Computed values

Compound & Symmetry & Case & Functional & Result & measured \\
\hline
CaBePH & P63mc & - & r2SCAN & mass per unit volume 2.43 g/cm^3; signed distance to the hull of all other phases (positive above) 107 meV atom⁻¹; cohesive energy per atom 3.69 eV per atom & - \\
Li1 Na1 O1 & P6$_3$/mmc & - & r2SCAN & mass per unit volume 2.46 g/cm^3; signed distance to the hull of all other phases (positive above) 63 meV atom⁻¹; cohesive energy per atom 3.44 eV per atom & - \\
InPS4 & I-4 & - & r2SCAN+rVV10 & mass per unit volume 3.15 g/cm^3; signed distance to the hull of all other phases (positive above) 1 meV atom⁻¹ & density 3.16 g/cm³ (tetragonal) \\
Zr2CuSb3 & P-4m2 & - & r2SCAN+rVV10 & mass per unit volume 7.70 g/cm^3; signed distance to the hull of all other phases (positive above) 66 meV atom⁻¹; cohesive energy per atom 4.60 eV per atom; N(E$_F$) 0.46 per eV per atom & - \\
Ba1 Br4 In2 & C2 & - & r2SCAN+rVV10 & mass per unit volume 4.90 g/cm^3; cohesive energy per atom 3.39 eV per atom & - \\
Al1 Os2 Re1 Y2 & C2/m & - & r2SCAN & mass per unit volume 11.70 g/cm^3; signed distance to the hull of all other phases (positive above) 36 meV atom⁻¹; cohesive energy per atom 6.33 eV per atom; N(E$_F$) 0.64 per eV per atom & - \\
K1 Na1 Se3 & Cmc2$_1$ & - & r2SCAN & mass per unit volume 3.54 g/cm^3; cohesive energy per atom 2.75 eV per atom & - \\
CaPtGe3 & I4mm & - & r2SCAN & mass per unit volume 7.60 g/cm^3; signed distance to the hull of all other phases (positive above) 38 meV atom⁻¹; cohesive energy per atom 4.47 eV per atom; N(E$_F$) 0.28 per eV per atom & - \\
B1 Be1 W1 & P$\bar{6}$m2 & - & r2SCAN & mass per unit volume 12.21 g/cm^3; signed distance to the hull of all other phases (positive above) 61 meV atom⁻¹; cohesive energy per atom 6.26 eV per atom; N(E$_F$) 0.25 per eV per atom & - \\
Ba2 I1 Ir2 & R$\bar{3}$m & - & PBE & mass per unit volume 7.95 g/cm^3; signed distance to the hull of all other phases (positive above) -194 meV atom⁻¹; cohesive energy per atom 4.74 eV per atom; N(E$_F$) 0.88 per eV per atom & - \\
CsBrCl4 & P-1 & - & r2SCAN+rVV10 & mass per unit volume 3.16 g/cm^3; signed distance to the hull of all other phases (positive above) 14 meV atom⁻¹; cohesive energy per atom 2.20 eV per atom & - \\
S6 Sb1 Ta2 Tc1 & C2/m & spin-restricted & optB86b-vdW & mass per unit volume 6.41 g/cm^3; N(E$_F$) 0.006 per eV per atom & - \\